First-principles data

Pb3GeSn2 (P3m1) by mBEEF → average DOS within approximately ±0.4 eV of the Fermi level 0.259 states/eV per atom